{"formula": "FeNb2S4", "sg": "Pc", "xc": "r2SCAN+rVV10", "maximum on-site magnetic moment [μ_B]": 3.17, "saturation magnetisation μ_0M_s [T]": 0.00, "energy by which FM order is favored over the best competing order [meV per magnetic atom]": -36}
{"formula": "LiOH·2H2O", "sg": "P4mm", "xc": "r2SCAN+D4", "theoretical direct band gap [eV]": 5.25}
{"formula": "Br10Ce3Cs", "sg": "Fm-3m", "xc": "r2SCAN+U", "incompressibility [GPa]": 36}
{"formula": "CuMnP", "sg": "P4/nmm", "xc": "HSE06+D3", "theoretical band gap Eg [eV]": 0.00}
{"formula": "delta-Ni3Sb", "xc": "DFT (r2SCAN)", "theoretical band gap Eg [eV]": 0.00}
{"formula": "Li2NdSn", "sg": "Fm-3m", "xc": "DFT (r2SCAN)", "incompressibility [GPa]": 49}
{"formula": "CrGePt6", "sg": "Fm-3m", "xc": "DFT-PBE", "D_calc [g/cm³]": 17.55, "ΔE vs. competing phases [meV per atom]": 43, "cohesive energy Ec [eV/atom]": 5.37, "electronic density of states at the Fermi level N(EF) [per eV per atom]": 0.85}
{"formula": "VAsO4", "sg": "I41md", "xc": "hybrid DFT (HSE06)", "maximum on-site magnetic moment [μ_B]": 1.47, "saturation magnetisation μ_0M_s [T]": 0.00, "energy by which FM order is favored over the best competing order [meV per magnetic atom]": -4}